DFT results

1. Au (Im-3m), (110) surface, 6.9 Å film: optB88-vdW surface energy γ 1.3 J/m2 [observed: Au (Fm-3m): mean surface energy = 1.4 J/m² (solid-vapor)]
2. (11-20)-oriented Hg2SSe surface (P3m1), d_slab = 8.5 Å: PBE+D3(BJ) (remark: doubtful: it includes the strain energy of another functional's geometry) surface energy γ 0.3 J/m2
3. (0001)-oriented hcp Y surface (P63/mmc), d_slab = 16.7 Å: DFT-PBE (remark: doubtful: it includes the strain energy of another functional's geometry) surface energy γ 1.0 J/m2
4. (11-20)-oriented CdZn4Se5 surface (R3m), d_slab = 4.0 Å: PET-OMAD-S (machine-learned potential) surface energy γ 0.3 J/m2
5. (11-20)-oriented WC-type NbN surface (P-6m2), d_slab = 14.8 Å: LDA (VWN) (remark: doubtful: it includes the strain energy of another functional's geometry) surface energy γ 3.3 J/m2
6. (1 0 0)-oriented HfTiO4 surface (P-421m), d_slab = 9.3 Å: DFT-PBE (remark: doubtful: it includes the strain energy of another functional's geometry) surface energy γ 0.9 J/m2
7. (0 0 1)-oriented W2Mo5 surface (C2/m), d_slab = 15.5 Å: DFT-PBE (remark: doubtful: it includes the strain energy of another functional's geometry) surface energy γ 3.3 J/m2
8. (1 1 0)-oriented MnCoPd2 surface (Pmmm), d_slab = 6.7 Å: DFT-PBE surface energy γ 1.4 J/m2